Computed values

| formula | space group | system | theory | result |
|---|---|---|---|---|
| VOSe | Cmmm | - | PBE | electronic DOS in a window of about ±0.2 eV centered on the Fermi energy 0.426 states/eV per atom; near-EF spin polarization 76.54 %; highest spin moment of any atom 1.413 μB |
| SnGe3 | P3m1 | +4.5% shear strain between [1-100] and [0001] | r²SCAN | electronic DOS in a window of about ±0.2 eV centered on the Fermi energy 0.053 states/eV per atom |